With DFT-r2SCAN, we obtain for BiMn₃O₈ in P4₃32, No. 212 a total magnon bandwidth W_mag of 123 meV.

With r2SCAN with HSE06 band edges, we obtain for W(Sb) in GeO₆SbSc in P4₂nm, No. 102 (growth conditions giving the lowest defect formation energy) a charge-state +1 formation energy (E_F at the VB maximum) of -2.20 eV, a charge-state 0 formation energy (E_F at the VB maximum) of 0.72 eV and a charge-state -1 formation energy (E_F at the VB maximum) of 4.73 eV.

With DFT-r2SCAN, we obtain for Al₃Ir₂La₂ in C2/m, No. 12 a principal EFG component V_zz at the Ir site of 25.0 ×10²¹ V/m² and an iridium electric field gradient (EFG) asymmetry parameter of 0.40.

With HSE06+SOC, we obtain for holes in LiH2C5O4 in P-1 (remark: The holes are so heavy that they may hop rather than move in bands, which the calculation assumes) a Seebeck coefficient (1e+18 cm⁻³ doping, 600 K) of 775 μV K⁻¹, a Seebeck coefficient (1e+19 cm⁻³ doping, 600 K) of 576 μV K⁻¹, a Seebeck coefficient (1e+20 cm⁻³ doping, 600 K) of 378 μV K⁻¹ and a Seebeck coefficient (1e+21 cm⁻³ doping, 600 K) of 175 μV K⁻¹.

Calculations on Ag3AuTe2 in Ibam with r2SCAN+rVV10 yield a principal EFG component V_zz at the Au site of -31.4 ×10²¹ V/m², a gold electric field gradient (EFG) asymmetry parameter of 0.19, an Au NQCC (absolute value) of 415 MHz and a highest nuclear quadrupole resonance frequency of gold of 209 MHz.

With r2SCAN+SOC, we obtain for AuMnTi₂ in P4/mmm, No. 123 a m_L(Mn) with spins along the c direction of 0.011 Bohr magnetons, a m_L(Ti) with spins along the a direction of -0.011 Bohr magnetons and a m_L(Mn) with spins along the a direction of 0.008 Bohr magnetons.

Calculations on neutral V(In) in AlInMgSe₄ in I4̄, No. 82 (In-rich limit) with r2SCAN+rVV10 (remark: ends as Al on In's site beside a vacancy of Al) yield a defect formation enthalpy ΔH_f of 3.88 eV.

Calculations on Sr5P3 in P63/mcm with r2SCAN+rVV10 yield an atomic volume of 29.6 Å³ per atom.